wurtzite zinc(II) oxide, Cu atom occupying a Zn lattice site complexed with a Li atom occupying a Zn lattice site, charge 0, spin 1, about Cs symmetry, nucleus: Li with 4 O at 1.93 to 2.17 Å, part of the defect, 3.19 Å from the atom with the most spin | DD-PBE0 on HSE06 geometries | isotropic HFCC of ⁷Li: -0.10 MHz | ⁷Li dipolar hyperfine coupling T (A∥ = a_iso + 2T): 0.88 MHz | ⁷Li quadrupolar coupling constant CQ: -0.15 MHz | spin density integrated over the atom's Voronoi cell: 0.003 electrons
wurtzite aluminum nitride, Li atom occupying an Al lattice site complexed with a Zn atom occupying an Al lattice site, charge -1, spin 1, about Cs symmetry, nucleus: Li with 4 N at 1.92 to 2.23 Å, part of the defect, 2.23 Å from the atom with the most spin | r2SCAN on HSE06 geometries | isotropic HFCC of ⁷Li: -7.03 MHz | ⁷Li dipolar hyperfine coupling T (A∥ = a_iso + 2T): -1.60 MHz | ⁷Li quadrupolar coupling constant CQ: 0.36 MHz | spin density integrated over the atom's Voronoi cell: 0.061 electrons
wurtzite gallium(III) nitride (P63mc), Li atom occupying a Ga lattice site complexed with a Sc atom occupying a Ga lattice site, charge -1, spin 1/2, about C1 symmetry, nucleus: Li with 4 N at 1.95 to 2.36 Å, part of the defect, 2.36 Å from the atom with the most spin | PBEsol on HSE06 geometries | isotropic HFCC of ⁷Li: -3.83 MHz | ⁷Li dipolar hyperfine coupling T (A∥ = a_iso + 2T): 1.74 MHz | ⁷Li quadrupolar coupling constant CQ: -0.29 MHz | spin density integrated over the atom's Voronoi cell: 0.017 electrons